Simulation summary

Formula & Symmetry & System & Method & Remark & Magnetization M [μ_B/atom] & measured \\
\hline
PdCrO4 & I41md & - & r2SCAN+rVV10 & - & 0.33 & - \\
BaFeRhAs2 & I-4m2 & (100) surface, 4.0 Å film & r2SCAN+rVV10 & - & 0.55 & - \\
Rb$_{3}$NiO$_{2}$ & - & thin film exposing the (100) face, about 9 Å thick, with K for the outermost Rb & r2SCAN meta-GGA & - & 0.17 & - \\
Ru$_{3}$Ir$_{2}$Co(10$\bar{1}$0) surface & #164 & 4.6 Å film & r2SCAN meta-GGA & - & 0.64 & - \\
TiPt$_{2}$Al$_{4}$(0001) surface & #166 & 13.8 Å film & DFT (PBEsol) & - & 0.06 & - \\
MnSnNi$_{6}$ & #225 & - & PBEsol+SOC & - & 0.61 & - \\
MnCo$_{2}$Al & #225 & - & DFT-LDA & - & 1.00 & saturation moment per atom = 1 μB \\
ZrTiSn & #139 & - & HSE06 hybrid DFT & - & 0.41 & - \\
Mn$_{5}$FeCo$_{4}$(110) surface & #123 & 4.0 Å film & DFT (PBEsol) & doubtful & 1.65 & - \\
Nb$_{2}$CrFe$_{3}$(10$\bar{1}$0) surface & #194 & 12.5 Å film & BEEF-vdW & doubtful & 0.52 & - \\
HfTiFeIr & #216 & - & OFR2 & - & 0.23 & - \\
NiFe & - & thin film exposing the (110) face, about 10 Å thick ({110} on the underlying cubic axes), with Co for the outermost Fe & DFT (PBEsol) & - & 1.55 & - \\
PtNi$_{3}$(10$\bar{1}$0) surface & #166 & 5.3 Å film & HSE06 hybrid DFT & - & 0.88 & - \\
Pd$_{8}$NiPt$_{3}$ & #1 & - & r2SCAN meta-GGA & - & 0.45 & - \\
CaFePN(100) surface & #129 & 7.3 Å film & v2-sregTM & - & 0.22 & - \\
GdNi4As2 & P42/mnm & - & DFT (PBEsol) & - & 1.01 & - \\